Crystal, Space group, Case, experiment, Functional, Remark, Result
CuP2, P21/c, +1.6% uniaxial strain along [010], -, DFT (LDA), doubtful, hole effective mass (harmonic mean over directions) 0.412 m_0
SiGe5N8, "Pm, No. 6", under biaxial strain of -2% in the (010) plane, -, PBE+D3(BJ), -, hole effective mass (harmonic mean over directions) 1.294 m_0
SnHfPb2O6, "I4mm, No. 107", -, -, DFT-PBEsol, -, hole effective mass (harmonic mean over directions) 0.647 m_0
beta-BiI, -, -, -, rVV10, -, hole effective mass (harmonic mean over directions) 0.445 m_0
SnHfZn2O6, "P2_1/c, No. 14", under biaxial strain of -1.5% in the (010) plane, -, DFT-PBEsol, doubtful, hole effective mass (harmonic mean over directions) 1.524 m_0
SnCSi2O8, C2, +1.5% biaxial strain in the (010) plane, -, DFT-PBE, doubtful, hole effective mass (harmonic mean over directions) 3.734 m_0
TiSiO4, "P-3m1, No. 164", under 4 GPa pressure, -, DFT-PBE, -, hole effective mass (harmonic mean over directions) 1.133 m_0
Hf3SiO8, Immm, -2.25% biaxial strain in the (100) plane, -, DFT-PBEsol, -, hole effective mass (harmonic mean over directions) 1.655 m_0; energy difference ΔE with respect to the unstrained lattice 15.64 meV/atom; mean in-plane stress σ_∥ (positive = tensile) -9.914 GPa
Al2AsSb, "P-4m2, No. 115", -, -, DFT-PBEsol, -, hole effective mass (harmonic mean over directions) 0.185 m_0; Hill shear modulus 33.51 GPa; Hill Young's modulus E_H 85.12 GPa; stiffness matrix element C11 112.6 GPa; stiffness matrix element C12 26.21 GPa
AgBa2Sb, "Fm-3m, No. 225", under biaxial strain of +1% in the (110) plane, -, DFT-PBE, doubtful: the gap is so narrow that the bands may be inverted, hole effective mass (harmonic mean over directions) 0.208 m_0
orthorhombic tridymite (SiO2), "C222_1, No. 20", -1% axial strain in the [010] direction, -, PBE+D3, doubtful, hole effective mass (harmonic mean over directions) 2.331 m_0
Cd2SSe, "R3m, No. 160", under biaxial strain of +0.5% in the (0001) plane, -, DFT-PBE, -, hole effective mass (harmonic mean over directions) 0.235 m_0; energy difference ΔE with respect to the unstrained lattice 0.222 meV/atom; mean in-plane stress σ_∥ (positive = tensile) 0.421 GPa
Zn5SSe4, "R3m, No. 160", "+1% biaxial strain parallel to (0001), zero out-of-plane strain", -, DFT-PBEsol, -, hole effective mass (harmonic mean over directions) 0.244 m_0; energy difference ΔE with respect to the unstrained lattice 1.455 meV/atom
3C-SiC, "F-43m, No. 216", under biaxial strain of +0.5% in the (001) plane, "unstrained SiC (3C, F-43m): hole mass 0.45 m_e", PBEsol+D3, -, hole effective mass (harmonic mean over directions) 0.592 m_0; energy difference ΔE with respect to the unstrained lattice 0.707 meV/atom; mean in-plane stress σ_∥ (positive = tensile) 2.145 GPa
SnSiO4, "C2, No. 5", +1% axial strain in the [001] direction, -, DFT-PBEsol, doubtful, hole effective mass (harmonic mean over directions) 6.390 m_0
ZrHf2O6, "P-3m1, No. 164", -, -, DFT-r2SCAN, -, hole effective mass (harmonic mean over directions) 0.711 m_0
marcasite FeS2, "Pnnm, No. 58", under biaxial strain of -1% in the (001) plane, -, DFT-r2SCAN, -, hole effective mass (harmonic mean over directions) 0.773 m_0; energy difference ΔE with respect to the unstrained lattice 3.385 meV/atom; mean in-plane stress σ_∥ (positive = tensile) -3.896 GPa
TiHfSr2O6, "Amm2, No. 38", under biaxial strain of -0.8% in the (001) plane, -, DFT-PBE, doubtful, hole effective mass (harmonic mean over directions) 1.318 m_0
Sn2ZrTiO6, R3m, -, -, DFT-PBEsol, -, hole effective mass (harmonic mean over directions) 0.680 m_0; E − E(Pmm2) -14.73 meV/atom
Zn2CdMgO4, "Amm2, No. 38", +0.75% axial strain in the [010] direction, -, DFT-PBE, -, hole effective mass (harmonic mean over directions) 0.518 m_0; energy difference ΔE with respect to the unstrained lattice 0.201 meV/atom; tension-positive uniaxial stress 0.722 GPa
AlInGa2O6, P-3m1, -0.5% biaxial strain in the (0001) plane, -, GLLB-SC, doubtful, hole effective mass (harmonic mean over directions) 1.763 m_0
HgZnCd3SeTe4, "C222, No. 21", -, -, DFT-r2SCAN, -, hole effective mass (harmonic mean over directions) 0.166 m_0
InSc2Y2N5, "R3m, No. 160", -, -, DFT-r2SCAN, -, hole effective mass (harmonic mean over directions) 0.436 m_0
AlFeBi2O6, "R3, No. 146", -, -, SCAN, doubtful, hole effective mass (harmonic mean over directions) 1.954 m_0